Compound; Case; Theory; Remark; Result
amorphous oxide of In and Zn in the atomic ratio 1:5; "Zn atom (neighbours O at 1.96, 2.00, 2.02 and 2.02 Å; nearest metal Zn at 3.07 Å), defect-free quenched configuration #6"; LAK ΔSCF on r²SCAN geometries; "not checked against measurements; a learned potential made the glass"; core-electron binding energy shift ΔCEBE of Zn 2p from the Zn mean in the defect-free film -0.06 eV
amorphous Ga-Zn oxide (Ga:Zn = 5:1); "Zn atom (neighbours O at 1.91, 1.93, 2.00 and 2.03 Å; nearest metal Ga at 2.84 Å; 2.54 Å from the defect) at an O vacancy (charge +2; the missing O was bonded to 3 Ga and 1 Zn; nearest metals Ga at 1.9 Å, Ga at 2.3 Å, Zn at 2.5 Å, Ga at 2.8 Å and Ga at 3.0 Å)"; r²SCAN ΔSCF; "not checked against measurements; a learned potential made the glass; includes a lasting rearrangement of the glass; without the cell's charged background, about 0.2 eV higher per unit of positive charge"; core-electron binding energy shift ΔCEBE of Zn 2p from the Zn mean in the defect-free film -0.15 eV
amorphous Ga-Zn oxide (Ga:Zn = 1:1); "Zn atom (neighbours O at 1.88, 1.93, 2.01 and 2.25 Å; nearest metal Ga at 2.84 Å; 2.48 Å from the defect) at interstitial H (charge +1; as a hydroxyl; nearest metals Ga at 2.3 Å, Zn at 2.4 Å, Zn at 2.5 Å, Ga at 2.7 Å and Ga at 2.8 Å)"; r²SCAN ΔSCF; "not checked against measurements; a learned potential made the glass; without the cell's charged background, about 0.2 eV higher per unit of positive charge"; core-electron binding energy shift ΔCEBE of Zn 2p from the Zn mean in the defect-free film 0.70 eV
amorphous oxide of In and Zn in the atomic ratio 1:2; "metal with a share of the trapped electrons at interstitial H (charge -1; with two electrons trapped on metals)"; LAK ΔSCF on r²SCAN geometries; "not checked against measurements; a learned potential made the glass; without the cell's charged background, about 0.2 eV higher per unit of positive charge; most sites may ionize in a larger cell; most sites include a lasting rearrangement of the glass; most sites are probably less stable than at charge +1"; "average Zn 2p chemical shift at 16 zinc sites from the mean zinc binding energy in the defect-free film -0.12 eV; lowest Zn 2p binding energy shift among 16 Zn sites with respect to the Zn average in the defect-free film -0.89 eV; Zn 2p chemical shift with respect to the average Zn 2p binding energy in the defect-free film, highest of 16 sites where that atom is zinc 0.46 eV"
amorphous oxide of In and Zn in the atomic ratio 1:3; "Zn atom (neighbours O at 2.01, 2.04, 2.05 and 2.13 Å; H at 1.76 Å; nearest metal Zn at 2.78 Å; 1.76 Å from the defect) at an O vacancy holding one H (charge +1; as H on metal; the missing O was bonded to 1 In and 3 Zn; nearest metals Zn at 1.8 Å, Zn at 2.0 Å, In at 2.4 Å, Zn at 2.5 Å and Zn at 3.0 Å)"; HSE06 ΔSCF on r²SCAN geometries; "not checked against measurements; a learned potential made the glass; without the cell's charged background, about 0.2 eV higher per unit of positive charge"; core-electron binding energy shift ΔCEBE of Zn 2p from the Zn mean in the defect-free film 0.13 eV
amorphous oxide of Ga and Zn in the atomic ratio 1:5; "Zn atom (with a share of the trapped electrons; neighbours O at 1.97, 1.98 and 2.16 Å; nearest metal Zn at 2.48 Å; 1.66 Å from the defect) at an O vacancy holding one H (charge -1; as H on metal; the missing O was bonded to 4 Zn; nearest metals Zn at 1.6 Å, Zn at 1.7 Å, Zn at 1.7 Å, Zn at 2.2 Å and Zn at 3.5 Å)"; r²SCAN ΔSCF; "not checked against measurements; a learned potential made the glass; metals trap two of the electrons, and in HSE06 such forms are almost never as stable as charge +1; without the cell's charged background, about 0.2 eV higher per unit of positive charge"; core-electron binding energy shift ΔCEBE of Zn 2p from the Zn mean in the defect-free film -0.05 eV
amorphous In-Ga-Zn oxide (In:Ga:Zn = 1:2:1); "Zn atom (neighbours O at 1.93, 1.95 and 1.96 Å; H at 1.68 Å; nearest metal Ga at 3.05 Å; 1.68 Å from the defect) at an O vacancy holding one H (charge -1; as H on metal; the missing O was bonded to 2 In, 1 Ga and 1 Zn; nearest metals Zn at 1.9 Å, In at 2.3 Å, In at 2.3 Å, Ga at 2.5 Å and In at 3.4 Å)"; LAK ΔSCF on r²SCAN geometries; "not checked against measurements; a learned potential made the glass; it may ionize in a larger cell; metals trap two of the electrons, and in HSE06 such forms are almost never as stable as charge +1; without the cell's charged background, about 0.2 eV higher per unit of positive charge"; core-electron binding energy shift ΔCEBE of Zn 2p from the Zn mean in the defect-free film -0.10 eV
amorphous phase of In-Ga-Zn-O with 5:1:6 cation stoichiometry; "Zn atom (with a share of the trapped electrons; neighbours O at 1.99, 2.06 and 2.17 Å; nearest metal Zn at 2.43 Å; 1.6 Å from the defect) at an O vacancy with one H 2.4 Å away (charge -1; as H on metal; the missing O was bonded to 1 In and 2 Zn; the metals nearest to the vacant site are Zn at 1.5 Å, Zn at 1.6 Å, In at 2.4 Å, Zn at 2.8 Å and Zn at 2.9 Å)"; LAK ΔSCF on r²SCAN geometries; "not checked against measurements; a learned potential made the glass; it may ionize in a larger cell; metals trap two of the electrons, and in HSE06 such forms are almost never as stable as charge +1; without the cell's charged background, about 0.2 eV higher per unit of positive charge"; core-electron binding energy shift ΔCEBE of Zn 2p from the Zn mean in the defect-free film -0.17 eV
zincblende gallium(III) arsenide; pair made of a S atom occupying an As lattice site and a Zn atom occupying a Ga lattice site (S_As–Zn_Ga), charge 0, atom: Zn with 3 As at 2.43 Å and 1 S at 2.50 Å, part of the defect; r²SCAN ΔSCF; "such values missed their lab check, which had only other elements; one k-point can split like atoms by about 0.3 eV"; "Zn 2p core-level binding energy shift relative to substitutional Zn on the Ga site in charge state -1 0.55 eV; Zn 2p initial-state CLS vs. Zn_Ga (q = -1) 0.38 eV; core-hole screening contribution to the Zn 2p binding-energy shift with respect to substitutional Zn_Ga with charge -1 0.17 eV"
amorphous oxide of Ga and Zn in the atomic ratio 1:2; "Zn atom (with a share of the trapped electrons; neighbours O at 1.96, 2.03 and 2.06 Å; nearest metal Zn at 2.40 Å; 1.92 Å from the defect) at an O vacancy holding one H (charge -1; as H on metal; the missing O was bonded to 1 Ga and 3 Zn; nearest metals Zn at 1.8 Å, Zn at 1.9 Å, Zn at 1.9 Å, Ga at 2.3 Å and Zn at 3.2 Å)"; LAK ΔSCF on r²SCAN geometries; "not checked against measurements; a learned potential made the glass; metals trap two of the electrons, and in HSE06 such forms are almost never as stable as charge +1; without the cell's charged background, about 0.2 eV higher per unit of positive charge"; core-electron binding energy shift ΔCEBE of Zn 2p from the Zn mean in the defect-free film -0.25 eV
amorphous oxide of In and Zn in the atomic ratio 2:1; "Zn atom (neighbours O at 1.97, 1.97, 1.99 and 2.04 Å; nearest metal In at 2.93 Å), defect-free quenched configuration #8"; r²SCAN ΔSCF; "not checked against measurements; a learned potential made the glass"; core-electron binding energy shift ΔCEBE of Zn 2p from the Zn mean in the defect-free film 0.25 eV
amorphous phase of In-Ga-Zn-O with 2:1:3 cation stoichiometry; "Zn atom (neighbours O at 1.96, 1.98, 2.14 and 2.37 Å; H at 1.61 Å; nearest metal Ga at 2.65 Å; 1.61 Å from the defect) at an O vacancy holding one H (charge -1; as H on metal; the missing O was bonded to 2 In, 1 Ga and 1 Zn; nearest metals In at 1.8 Å, In at 2.2 Å, Ga at 2.4 Å, Zn at 2.8 Å and Zn at 3.4 Å)"; HSE06 ΔSCF on r²SCAN geometries; "not checked against measurements; a learned potential made the glass; it may ionize in a larger cell; metals trap two of the electrons, and in HSE06 such forms are almost never as stable as charge +1; includes a lasting rearrangement of the glass; without the cell's charged background, about 0.2 eV higher per unit of positive charge"; core-electron binding energy shift ΔCEBE of Zn 2p from the Zn mean in the defect-free film 0.07 eV
amorphous In-Ga-Zn oxide (In:Ga:Zn = 1:3:6); "Zn atom (neighbours O at 1.88, 1.93 and 1.99 Å; nearest metal Zn at 2.73 Å; 3.28 Å from the defect) at an O vacancy (charge +2; the missing O was bonded to 2 Ga and 1 Zn; nearest metals Ga at 1.8 Å, Zn at 1.9 Å, Ga at 2.7 Å, In at 3.1 Å and Zn at 3.1 Å)"; LAK ΔSCF on r²SCAN geometries; "not checked against measurements; a learned potential made the glass; without the cell's charged background, about 0.2 eV higher per unit of positive charge"; core-electron binding energy shift ΔCEBE of Zn 2p from the Zn mean in the defect-free film 1.01 eV